First-principles data

HSE06 on r²SCAN geometries predicts that a Zn atom (bonded to 3 O; 2.61 Å from the defect) at interstitial H (charge -1; as a hydroxyl; nearest metals Zn at 2.6 Å, In at 2.8 Å, Ga at 2.9 Å, Ga at 2.9 Å and In at 3.1 Å) in low-density a-InGaZnO₄ model with ρ = 5.53 g·cm⁻³ (remark: such values missed their lab check; a learned potential made the glass; it may ionize in a larger cell; metals trap two of the electrons, and in HSE06 such forms are almost never as stable as charge +1) has a ⁶⁷Zn quadrupolar coupling constant C_Q of 25.4 MHz.